Calculated properties

Task: estimate the DD-PBE0 on HSE06 geometries result for substitutional Mg on the Si site neighboring substitutional Ge on the Si site (Mg_Si–Ge_Si) in beta-silicon nitride (space group P63/m, #176) (charge -1, spin 1/2, about Cs symmetry, nucleus: Si with 4 N at 1.72 to 1.74 Å, 3.41 Å from the atom with the most spin, mean of 2 alike).
Answer: spin-up minus spin-down electron count in the atom's Voronoi cell 0.000 electrons

Task: estimate the HSE06 hybrid DFT result for Ta on Hf's site in HfO2 (space group Pca21) (charge -1, spin 1, about C1 symmetry, nucleus: Ta with 7 O at 2.12 to 2.31 Å, part of the defect and with the most spin) (remark: the electron may be partly the host's own).
Answer: spin-up minus spin-down electron count in the atom's Voronoi cell 1.336 electrons, s contribution to the site's PAW-sphere spin magnetisation 0.130 electrons, p-projected spin magnetization within the atom's PAW sphere 0.002 electrons, d-projected spin magnetization within the atom's PAW sphere 1.287 electrons and f component of the site's PAW-sphere spin magnetisation 0.002 electrons

Task: estimate the HSE06 hybrid DFT result for an O vacancy neighboring substitutional Sc on the Zr site (V_O–Sc_Zr) in monoclinic zirconium dioxide (space group P21/c, #14) (charge 0, spin 1/2, on the O site with 3 Zr at a mean 2.09 Å, about C1 symmetry, nucleus: Sc with 6 O at 2.06 to 2.22 Å, part of the defect, 4.16 Å from the atom with the most spin).
Answer: spin-up minus spin-down electron count in the atom's Voronoi cell 0.121 electrons, s contribution to the site's PAW-sphere spin magnetisation 0.004 electrons, p-projected spin magnetization within the atom's PAW sphere 0.007 electrons and d-projected spin magnetization within the atom's PAW sphere 0.043 electrons

Q: What does r2SCAN on HSE06 geometries give for substitutional Sc on the Hf site neighboring substitutional N on the O site (Sc_Hf–N_O) in HZO (HfZrO4) (space group Pc, #7) (polar orthorhombic phase, Hf and Zr in alternate (001) planes, charge +3, spin 1/2, on the O site with 2 Hf and 1 Zr at a mean 2.11 Å, about C1 symmetry, nucleus: Hf with 6 O at 2.05 to 2.23 Å and 1 N at 2.30 Å, 2.3 Å from the atom with the most spin)?
A: The spin-up minus spin-down electron count in the atom's Voronoi cell is 0.002 electrons.

Q: What does HSE06 hybrid DFT give for interstitial Ni neighboring a Sn substitutional (Ni_i–Sn_Si) in silicon (Si) (charge +1, spin 1/2, about Cs symmetry, nucleus: Si with 3 Si at 2.34 to 2.36 Å, 1 Ni at 2.38 Å and 1 Sn at 2.66 Å, 2.38 Å from the atom with the most spin, mean of 2 alike) (remark: sensitive to the k-mesh)?
A: The spin-up minus spin-down electron count in the atom's Voronoi cell is 0.029 electrons, the s contribution to the site's PAW-sphere spin magnetisation is -0.001 electrons, the p-projected spin magnetization within the atom's PAW sphere is 0.008 electrons and the d-projected spin magnetization within the atom's PAW sphere is 0.002 electrons.

Q: What does r2SCAN on HSE06 geometries give for substitutional Sc on the Si site neighboring substitutional Be on the Si site (Sc_Si–Be_Si) in 4H-silicon carbide (space group P63mc, #186) (4H polytype, charge 0, spin 1/2, on the quasi-cubic site of Si and the quasi-cubic site of Si, about C1 symmetry, nucleus: Si with 3 C at 1.81 to 1.83 Å, 2.93 Å from the atom with the most spin)?
A: The spin-up minus spin-down electron count in the atom's Voronoi cell is 0.055 electrons.

Task: estimate the HSE06 hybrid DFT result for Ti on Mg's site next to a vacancy of O in MgO (space group Fm-3m) (charge -1, spin 3/2, about C4v symmetry, nucleus: Ti with 5 O at 2.23 to 2.36 Å, part of the defect and with the most spin).
Answer: spin-up minus spin-down electron count in the atom's Voronoi cell 2.179 electrons, s contribution to the site's PAW-sphere spin magnetisation 0.019 electrons, p-projected spin magnetization within the atom's PAW sphere 0.028 electrons and d-projected spin magnetization within the atom's PAW sphere 1.892 electrons

Task: estimate the DD-PBE0 on HSE06 geometries result for a La vacancy neighboring substitutional N on the O site (V_La–N_O) in A-type lanthana (charge -3, spin 1/2, on the O site with 6 La at a mean 2.73 Å, about C1 symmetry, nucleus: La with 6 O at 2.28 to 2.84 Å and 1 N at 2.73 Å, 2.73 Å from the atom with the most spin, mean of 2 alike).
Answer: spin-up minus spin-down electron count in the atom's Voronoi cell -0.002 electrons

Q: What does r2SCAN on HSE06 geometries give for an O substitutional neighboring a N substitutional (O_C–N_C) in diamond (carbon) (charge 0, spin 1/2, about Cs symmetry, nucleus: C with 4 C at 1.53 to 1.55 Å, 2.33 Å from the atom with the most spin)?
A: The spin-up minus spin-down electron count in the atom's Voronoi cell is 0.027 electrons.

Task: estimate the DD-PBE0 on HSE06 geometries result for substitutional Sn on the In site neighboring substitutional N on the O site (Sn_In–N_O) in bixbyite indium(III) oxide (space group Ia-3, #206) (charge +1, spin 1/2, on the In site with 6 O at a mean 2.18 Å, about C1 symmetry, nucleus: In with 5 O at 2.13 to 2.33 Å and 1 N at 2.22 Å, 2.22 Å from the atom with the most spin).
Answer: spin-up minus spin-down electron count in the atom's Voronoi cell -0.005 electrons

Task: estimate the r2SCAN on HSE06 geometries result for substitutional Zr on the Si site neighboring substitutional S on the O site (Zr_Si–S_O) in α-quartz silica (charge +3, spin 1/2, about C1 symmetry, nucleus: Si with 3 O at 1.59 Å and 1 S at 2.34 Å, 2.34 Å from the atom with the most spin).
Answer: spin-up minus spin-down electron count in the atom's Voronoi cell -0.004 electrons

Q: What does PBEsol on HSE06 geometries give for a P substitutional neighboring a Bi substitutional (P_Ge–Bi_Ge) in germanium (Ge) (at the measured lattice, charge +1, spin 1/2, about Cs symmetry, nucleus: Ge with 3 Ge at 2.42 to 2.44 Å and 1 Bi at 2.70 Å, 4.52 Å from the atom with the most spin, mean of 2 alike) (remark: this charge is never the stable one)?
A: The spin-up minus spin-down electron count in the atom's Voronoi cell is 0.065 electrons.

Q: What does r2SCAN on HSE06 geometries give for substitutional Zn on the Al site neighboring substitutional C on the O site (Zn_Al–C_O) in alpha-aluminum oxide (space group R-3c, #167) (charge 0, spin 1/2, about C1 symmetry, nucleus: Al with 6 O at 1.83 to 1.98 Å, 2.89 Å from the atom with the most spin) (remark: this charge is never the stable one)?
A: The spin-up minus spin-down electron count in the atom's Voronoi cell is 0.006 electrons.

Task: estimate the r2SCAN on HSE06 geometries result for substitutional In on the Ga site neighboring substitutional Be on the Ga site (In_Ga–Be_Ga) in gallium nitride (GaN) (charge 0, spin 1/2, about C1 symmetry, nucleus: In with 4 N at 2.10 to 2.12 Å, part of the defect, 3.82 Å from the atom with the most spin).
Answer: spin-up minus spin-down electron count in the atom's Voronoi cell 0.000 electrons

Task: estimate the PBEsol on HSE06 geometries result for substitutional Cd on the Sn site (Cd_Sn) in rutile tin dioxide (charge +1, spin 3/2, about C1 symmetry, nucleus: Sn with 6 O at 1.99 to 2.11 Å, 2.11 Å from the atom with the most spin) (remark: another electronic state than HSE06's).
Answer: spin-up minus spin-down electron count in the atom's Voronoi cell -0.004 electrons

Task: estimate the DD-PBE0 on HSE06 geometries result for Hf on Y's site next to Hf on Y's site in cubic Y2O3 (space group Ia-3) (charge -1, spin 1/2, on the Y site with 6 O at a mean 2.28 Å and the Y site with 6 O at a mean 2.28 Å, about C1 symmetry, nucleus: Hf with 5 O at 2.07 to 2.26 Å, part of the defect, 3.88 Å from the atom with the most spin).
Answer: spin-up minus spin-down electron count in the atom's Voronoi cell 0.003 electrons

Q: What does PBEsol on HSE06 geometries give for substitutional vanadium on the Hf site in zircon-type hafnium silicate (charge 0, spin 1/2, about D2d symmetry, nucleus: Si with 4 O at 1.63 Å, 2.94 Å from the atom with the most spin, mean of 2 alike)?
A: The spin-up minus spin-down electron count in the atom's Voronoi cell is 0.000 electrons.

Q: What does r2SCAN on HSE06 geometries give for Ag on Si's site in zinc-blende SiGe (space group F-43m) (an ordered alloy, charge -2, spin 1/2, about C1 symmetry, nucleus: Si with 4 Ge at 2.40 to 2.41 Å, 6.01 Å from the atom with the most spin)?
A: The spin-up minus spin-down electron count in the atom's Voronoi cell is 0.038 electrons.

Q: What does HSE06 hybrid DFT give for an In vacancy neighboring antisite P on the In sublattice (V_In–P_In) in indium phosphide (InP) (charge 0, spin 1/2, about Cs symmetry, nucleus: In with 4 P at 2.51 to 2.73 Å, 6.27 Å from the atom with the most spin, mean of 2 alike) (remark: a lower, rearranged state exists)?
A: The spin-up minus spin-down electron count in the atom's Voronoi cell is 0.007 electrons, the s contribution to the site's PAW-sphere spin magnetisation is 0.002 electrons, the p-projected spin magnetization within the atom's PAW sphere is 0.005 electrons and the d-projected spin magnetization within the atom's PAW sphere is 0.001 electrons.

Q: What does DD-PBE0 on HSE06 geometries give for Al on Si's site next to B on Si's site in Si2N2O (space group Cmc21) (charge +1, spin 3/2, about C1 symmetry, nucleus: Si with 1 O at 1.60 Å and 3 N at 1.70 to 1.77 Å, 3.45 Å from the atom with the most spin)?
A: The spin-up minus spin-down electron count in the atom's Voronoi cell is -0.004 electrons.

Task: estimate the DD-PBE0 on HSE06 geometries result for a Ga vacancy neighboring substitutional Si on the Ga site (V_Ga–Si_Ga) in gallium phosphide (GaP) (charge 0, spin 1, about Cs symmetry, nucleus: Si with 4 P at 2.23 to 2.30 Å, part of the defect, 4.55 Å from the atom with the most spin).
Answer: spin-up minus spin-down electron count in the atom's Voronoi cell -0.001 electrons

Q: What does PBEsol on HSE06 geometries give for an As vacancy neighboring substitutional B on the Ga site (V_As–B_Ga) in gallium arsenide (GaAs) (charge 0, spin 1/2, about Cs symmetry, nucleus: Ga with 4 As at 2.44 to 2.49 Å, 3.9 Å from the atom with the most spin, mean of 2 alike) (remark: this charge is never the stable one)?
A: The spin-up minus spin-down electron count in the atom's Voronoi cell is 0.008 electrons.

Q: What does r2SCAN on HSE06 geometries give for substitutional Au on the Al site (Au_Al) in aluminum nitride (AlN) (charge +2, spin 1, about C3v symmetry, nucleus: Al with 4 N at 1.86 to 1.92 Å, 1.92 Å from the atom with the most spin, mean of 3 alike)?
A: The spin-up minus spin-down electron count in the atom's Voronoi cell is -0.001 electrons.